{"compound": "Ga6AlP2As5", "space_group": "Cm", "method": "SevenNet-l3i5 (machine-learned potential)", "bulk modulus B_0 [GPa]": 65}
{"compound": "4H-germanium", "experiment": "Ge (Fd-3m): bulk modulus = 77.2 GPa", "method": "CHGNet 0.3.0 (machine-learned potential)", "bulk modulus B_0 [GPa]": 55}